Calculated properties

Y2RhPtAl4 (Amm2)
functional: r2SCAN
states at the Fermi level: 0.56 per eV per atom

Ba2AuZn4Ga3 (P-4m2)
functional: r2SCAN
states at the Fermi level: 0.39 per eV per atom

BaZn4 (I4/mmm)
functional: r2SCAN
states at the Fermi level: 0.59 per eV per atom

CoNi14Pt (Amm2)
functional: r2SCAN
states at the Fermi level: 1.11 per eV per atom

BaSr2Ni (Pnna)
functional: r2SCAN
states at the Fermi level: 0.44 per eV per atom

SrAgZn (C2/m)
functional: r2SCAN
states at the Fermi level: 0.58 per eV per atom

WCoP (P-62m)
functional: r2SCAN
states at the Fermi level: 0.64 per eV per atom

LaYAgAu (Amm2)
functional: r2SCAN
states at the Fermi level: 0.70 per eV per atom

Au2In3Sn (R3m)
functional: r2SCAN
states at the Fermi level: 0.34 per eV per atom

L12 MnZn3 (Pm-3m)
functional: r2SCAN
states at the Fermi level: 0.37 per eV per atom

La2Au3Ga4Ge (P-4m2)
functional: r2SCAN
states at the Fermi level: 0.36 per eV per atom

SrNiPdSn2 (I-4m2)
functional: r2SCAN
states at the Fermi level: 0.58 per eV per atom

Hf2TiNiCu2Al3 (Amm2)
functional: r2SCAN
states at the Fermi level: 0.42 per eV per atom

CaHfZn2 (P4/mmm)
functional: r2SCAN
states at the Fermi level: 0.38 per eV per atom

Ca4PtGa (C2/c)
functional: r2SCAN
states at the Fermi level: 0.62 per eV per atom

Ni6ZnAl (P-6m2)
functional: r2SCAN
states at the Fermi level: 0.63 per eV per atom